Simulation summary

[CHGNet 0.3.0 (machine-learned potential)] BaCrOS (P21/m): highest zone-centre vibration of the computed cell = 451.1 cm⁻¹
[HSE06] Br6PdPt (R-3), at the lattice parameters of NiPtBr6 (remark: doubtful: a missing or small moment may come from starting with too little spin, or none): calculated band gap = 0.00 eV
[MACE-MPA-0 (machine-learned potential)] AgAl2CuS2Se2 (P1): formation energy = -0.69 eV per atom
[PBEsol] Mo2Pd3Pt (Pmm2): density of states within about 0.2 eV of the Fermi level = 0.661 states/eV per atom, Drude plasma energy (mean over directions) = 5.522 eV, resistivity times mean free path, ρλ (mean over directions) = 8.498 10⁻¹⁶ Ω m²